Formula & System & Theory & Remark & Schottky barrier for electrons Φ_Bn (P away from the contact) [eV] & Electron barrier height for polarization directed toward the interface [eV] & Hole SBH at the interface on the tail side of the polarization vector [eV] & Hole barrier Φ_h at the interface with positive bound polarization charge [eV] \\
\hline
wurtzite Al0.67Sc0.33N(0001) thin-film capacitor with its top and bottom Mo(110) electrodes shorted together & 8 cation planes thick, ordered alloy with zigzag chains of the rarer cation, at -1% biaxial strain, bcc Mo strained to fit the film, abrupt single-domain model & RPBE on r2SCAN+rVV10 geometries & the same calculation in HSE06 missed its lab check; the electrode is strained by up to 5.3% & 0.88 & 0.80 & 2.10 & 2.18 \\
a shorted capacitor of tetragonal (P4mm) PbZr0.5Ti0.5O3 (001) between Rh-ended RhAl(001) electrodes & 16 cation planes thick, ending in (Zr,Ti)O2 below and PbO above, ordered alloy, CsCl-type RhAl strained to fit the film, abrupt single-domain model, polarized away from the top interface & LDA on r2SCAN+rVV10 geometries & the same calculation in HSE06 missed its lab check; the electrode is strained by up to 5.2%; a band edge is near the Fermi level in r2SCAN+rVV10, so carriers may spill into the film & 1.34 & -0.15 & 1.02 & 2.51 \\